Calculated properties

When CaAl12O19 (P63mc) (at a temperature of 300 K) is calculated with DFT-r2SCAN, the lattice thermal conductivity (a) is 3.6 W/(m K), the lattice thermal conductivity (b) is 3.6 W/(m K) and the lattice thermal conductivity (c) is 2.3 W/(m K).
We ran r2SCAN+rVV10 on HgCd2Se2S (Cmc21) (at 300 K) and found that its lattice thermal conductivity is 0.96 W/(m K), its isotopically pure lattice thermal conductivity is 0.96 W/(m K), its lattice thermal conductivity in 100 nm grains is 0.71 W/(m K), its lattice thermal diffusivity is 0.67 mm²/s, its isochoric heat capacity is 1.44 MJ/(m³ K) and its heat capacity weighted anharmonic linewidth percent of frequency is 3.7.
When NiMnCr2O6 (R3) (at a temperature of 300 K) is calculated with r2SCAN+U, the lattice thermal conductivity (a) is 29 W/(m K), the lattice thermal conductivity (b) is 29 W/(m K) and the lattice thermal conductivity (c) is 29 W/(m K).
When LiBiPd2O4 (P4/nmm) (at a temperature of 600 K) is calculated with DFT-r2SCAN, the lattice thermal conductivity (a) is 7.2 W/(m K), the lattice thermal conductivity (b) is 7.2 W/(m K) and the lattice thermal conductivity (c) is 3.2 W/(m K).
When Gd3BiO7 (P-1) (at 300 K) is calculated with DFT-r2SCAN, the lattice thermal conductivity is 3.2 W/(m K), the isotopically pure lattice thermal conductivity is 3.2 W/(m K), the lattice thermal conductivity in 100 nm grains is 2.2 W/(m K), the lattice thermal diffusivity is 1.4 mm²/s, the isochoric heat capacity is 2.37 MJ/(m³ K) and the heat capacity weighted anharmonic linewidth percent of frequency is 3.2.
We ran DFT-r2SCAN on NaNd2OsO6 (P21/c) (at a temperature of 300 K) and found that its lattice thermal conductivity is 3.1 W/(m K), its isotopically pure lattice thermal conductivity is 3.2 W/(m K), its lattice thermal conductivity in 100 nm grains is 2.3 W/(m K), its lattice thermal diffusivity is 1.2 mm²/s, its isochoric heat capacity is 2.54 MJ/(m³ K) and its heat capacity weighted anharmonic linewidth percent of frequency is 2.8.
When CuPtRhS4 (Imma) (at a temperature of 300 K) is calculated with DFT-r2SCAN, the lattice thermal conductivity is 19 W/(m K), the isotopically pure lattice thermal conductivity is 19 W/(m K), the lattice thermal conductivity in 100 nm grains is 7.7 W/(m K), the lattice thermal diffusivity is 8.9 mm²/s, the isochoric heat capacity is 2.11 MJ/(m³ K) and the heat capacity weighted anharmonic linewidth percent of frequency is 0.54.
When NaSmTe2 (R-3m) (at a temperature of 300 K) is calculated with r2SCAN+rVV10, the lattice thermal conductivity (a) is 2.7 W/(m K), the lattice thermal conductivity (b) is 2.7 W/(m K) and the lattice thermal conductivity (c) is 1.3 W/(m K).
We ran r2SCAN+U on BaCoO2 (P3121) (at a temperature of 300 K) and found that its lattice thermal conductivity (a) is 2.5 W/(m K), its lattice thermal conductivity (b) is 2.5 W/(m K) and its lattice thermal conductivity (c) is 2.9 W/(m K).
We ran r2SCAN+U on BiMg2FeO6 (R3) (at a temperature of 600 K) and found that its lattice thermal conductivity is 4.1 W/(m K), its isotopically pure lattice thermal conductivity is 4.1 W/(m K), its lattice thermal conductivity in 100 nm grains is 2.8 W/(m K), its lattice thermal diffusivity is 1.2 mm²/s, its isochoric heat capacity is 3.47 MJ/(m³ K) and its heat capacity weighted anharmonic linewidth percent of frequency is 3.3.
We ran DFT-r2SCAN on AgPtTeO6 (C2/c) (at a temperature of 600 K) and found that its lattice thermal conductivity is 4.3 W/(m K), its isotopically pure lattice thermal conductivity is 4.3 W/(m K), its lattice thermal conductivity in 100 nm grains is 3.4 W/(m K), its lattice thermal diffusivity is 1.4 mm²/s, its isochoric heat capacity is 3.04 MJ/(m³ K) and its heat capacity weighted anharmonic linewidth percent of frequency is 2.2.
When BiSe2 (C2/m) (at a temperature of 300 K) is calculated with r2SCAN+rVV10, the lattice thermal conductivity (a) is 1.1 W/(m K), the lattice thermal conductivity (b) is 2.0 W/(m K) and the lattice thermal conductivity (c) is 0.80 W/(m K).